monoclinic ZnH2Se2O8 (space group P2_1/c) by r2SCAN => average Bader volume per Zn atom 8.6 Å3, average Bader volume per H atom 1.6 Å3, average Bader volume per Se atom 8.3 Å3, average Bader volume per O atom 16.1 Å3
tetragonal Pd7AsP2 (space group I4/mmm) by r2SCAN => partial DOS of Pd 4d states at E_F per eV and Pd atom 0.39, partial DOS of As 4s states at E_F per eV and As atom 0.11, partial DOS of As 4p states at E_F per eV and As atom 0.55, partial DOS of P 3p states at E_F per eV and P atom 0.49
NaCd2PuO6 (space group R3) by r2SCAN => mean atomic volume 13.8 Å³ per atom
B2 AuCd by r2SCAN => elastic constant C11 108 GPa, elastic constant C12 106 GPa, elastic constant C44 43.9 GPa; vs experiment: C11 = 90.3 GPa (bcc, ordered, single crystal), C12 = 82.9 GPa (bcc, single crystal, ordered), C44 = 43.9 GPa (bcc, ordered, single crystal)
tetragonal Cs2VI2Br4 (space group I4/mmm) by r2SCAN+U+rVV10 => Br 4p orbital occupancy per atom 5.4, occupied Br 4p band center relative to the valence band maximum -2.17 eV
orthorhombic Cr2FeB2 (space group Immm) by r2SCAN => perceptual lightness L* 79, a* (CIELAB colour) 0.00, CIELAB b* 0.00, metric chroma C*_ab 1
cubic ScNiRuAl (space group F-43m) by r2SCAN => unscreened Drude ħω_p 2.64 eV, energy of the lowest-lying plasmon 15.72 eV, plasmonic quality factor −ε_1/ε_2 at 633 nm 0.00, α_s (opaque sample) 44 %, visible transmittance T_vis at a film thickness of 10 nm 34 %, average interband contribution to Im(ε) in the 800–2500 nm range 50
orthorhombic SrMg2In6 (space group Immm) by r2SCAN => computed electronic band gap 0.00 eV